Calculated properties

formula, symmetry, theory, theoretical least direct gap [eV], theoretical band gap with spin-orbit coupling [eV]
HgVTeO6, No. 15, HSE, 2.96, 2.90